First-principles data

transition-state theory on r²SCAN+rVV10 gives the reaction Mo(PhEt)2 → C16H19Mo* + H* (by C-H scission, on the surface's metal atoms; Mo(PhEt)2 = bis(ethylbenzene)molybdenum) at a full inhibitor layer of 3-hexyne (bound by hexyne → C6H9* + ½ H2; 2.8 per nm²), less one molecule per cell, on bare TiN(100) (1.78 nm² cell, gas at 10 Pa) (remark: not checked against measurements; a structure isn't fully relaxed; an unconfirmed saddle; with estimated vibrations) a lg of the reactive collision probability at the surface at 250 °C of -8.9. transition-state theory on optB88-vdW//r²SCAN+rVV10 gives the reaction MoO2Cl2 → MoO2Cl* + Cl* at a full inhibitor layer of (dimethylamino)trimethylsilane (bound by SiMe3(NMe2) → SiC5H14N* + ½ H2; 2.0 per nm²) on bare Mo(110) (1.54 nm² cell, gas at 10 Pa) (remark: not checked against measurements; an upper limit; the inhibitors move aside, over an unknown barrier; with estimated vibrations) a lg of the reactive collision probability at the surface at 400 °C of 0.0.